Task: estimate the DFT-r2SCAN result for a neutral In monovacancy (site 2 of 2) in monoclinic In2Al3BAs6 (space group Cm) (supercell size: 36 atoms).
Answer: computed widest gap near the Fermi level 0.570 eV and computed gap between filled and empty levels 0.000 eV

Q: What does DFT-HSE06 give for Se substituting for Sb in Zn2Sn2P3Sb (space group C2) (1 in 4) (remark: doubtful: the k-mesh, or the interpolation on it, may be too coarse)?
A: The computed widest gap near the Fermi level is 0.794 eV.

Q: What does DFT-PBEsol give for the (110) surface of cubic VCrFeSi (space group F-43m) (6.0-Å-thick slab)?
A: The surface energy is 2.71 J/m2.

Task: estimate the DFT-HSE06 result for triclinic Ca2AgTeO6 (space group P1).
Answer: density of states within about 0.4 eV of the Fermi level 0.228 states/eV per atom

Q: What does PET-OMAD-S (machine-learned potential) give for Rb4AuBr2Cl (space group P2/m)?
A: The energy of formation is -1.41 eV/atom.

Task: estimate the DFT-r2SCAN result for rhombohedral CdGaSbSe (space group R3m).
Answer: mean electron mass 0.05 m_e

Task: estimate the DFT-PBEsol result for a (101)-oriented film of RuIrCu (≈10-Å-thick layer).
Answer: work function 4.81 eV

Task: estimate the HSEsol+SOC result for Se-site Te (next to 1 Ti and 2 W) in orthorhombic W2TiMoSe8 (space group Pmm2) (1 out of 16) (remark: doubtful: the average over energy may be far from the value at the Fermi level itself, and can even change the other way).
Answer: density of states within about 0.4 eV of the Fermi level 0.204 states/eV per atom